Calculated properties

1. Lu2Sn2O7 (space group Fd-3m): r²SCAN energy of formation -2.79 eV per atom
2. ZrV₃O₉ (space group C2, #5): r2SCAN+U energy of formation -2.65 eV per atom
3. trigonal Cr₅S₆: r²SCAN energy of formation -0.98 eV per atom
4. Ag₂HgSnTe₃S (space group Cm, #8): r2SCAN+rVV10 energy of formation -0.17 eV per atom
5. Au₂ZrAl (space group Fm3̄m, #225): r²SCAN energy of formation -0.58 eV per atom
6. ScMn₆Si₆ (space group P6/mmm, #191): r²SCAN energy of formation -0.43 eV per atom
7. Sr₅Cr₃F₁₉ (space group P1, #1): r²SCAN energy of formation -3.74 eV per atom
8. MnNi₄Ga₃ (space group P4/mmm, #123): r²SCAN energy of formation -0.36 eV per atom
9. NH₄MgPO₄·H₂O (space group Pc, #7), treated as non-magnetic: r2SCAN+U+rVV10 energy of formation -1.63 eV per atom
10. itsiite (Ba₂CaSi₄B₂O₁₄): r²SCAN energy of formation -3.13 eV per atom
11. rock-salt LuBi: r²SCAN energy of formation -0.91 eV per atom
12. YSb₃S₆ (space group P2₁/m, #11): r2SCAN+rVV10 energy of formation -0.80 eV per atom
13. Hf₃SiO₈ (space group P4̄3m, #215): r2SCAN0 energy of formation -3.63 eV per atom
14. MgTi3N4 (space group Cmmm): r²SCAN energy of formation -1.77 eV per atom
15. RbNi₄Sb₁₂ (space group Im3̄, #204): r²SCAN energy of formation -0.17 eV per atom
16. Sc4In2O9 (space group P-3): r²SCAN energy of formation -3.17 eV per atom
17. Ba2CdAs2 (space group Cmc21): r2SCAN+rVV10 energy of formation -1.16 eV per atom
18. RbKSiO₃ (space group Ama2, #40): r²SCAN energy of formation -2.49 eV per atom
19. LiMn(CO₃)₂ (space group P1̄, #2): r²SCAN energy of formation -1.77 eV per atom
20. TiV₂C₂ (space group Immm, #71): r²SCAN energy of formation -0.73 eV per atom
21. Ti₂PdC (space group P6₃/mmc, #194): r²SCAN energy of formation -0.76 eV per atom
22. Zr₃WN₆ (space group Ia3̄, #206): r²SCAN energy of formation -1.39 eV per atom
23. tellurobismuthite (Bi₂Te₃), treated as non-magnetic: rev-vdW-DF2 energy of formation -0.22 eV per atom [measured: Bi2Te3 (hexagonal, R-3m): formation enthalpy = -78.7 kJ/mol (298 K)]
24. ScSn₂ (space group I4₁/amd, #141): r²SCAN energy of formation -0.47 eV per atom